Calculated properties

Calculations on tetragonal Au2 Ba1 Bi1 Sn1 (I-4m2) with r²SCAN+rVV10 yield a unscreened plasma energy of free electrons of 4.12 eV, a least unscreened plasma energy over polarisations of 3.23 eV, a lowest plasmon of 11.22 eV, a plasmonic quality −ε1/ε2 at 633 nm of 0.65, a sunlight absorbed by an opaque piece of 37 % and a daylight through a 10 nm film of 44 %.

Calculations on MgCdS2 (P-4m2) with GW (G0W0 from r²SCAN) yield a calculated least direct gap of 3.75 eV, a quasiparticle weight at valence top of 0.78, a quasiparticle weight at conduction bottom of 0.82, a calculated band gap with spin-orbit coupling of 3.73 eV and a calculated least direct gap with spin-orbit coupling of 3.73 eV.